crystal & system & functional & remark & isotropic ⁹¹Zr hyperfine coupling a [MHz] \\
\hline
baddeleyite (ZrO2) & Nb_Zr-F_i, charge -1, spin 1/2, about C1 symmetry, nucleus: Zr with 7 O at 2.06 to 2.24 Å, 3.42 Å from the atom with the most spin & PBEsol on HSE06 geometries & hardly checked against measurements for such a metal; the isotropic part is numerically unsure by about 3 MHz; the isotropic part lacks core polarization & -9.83 \\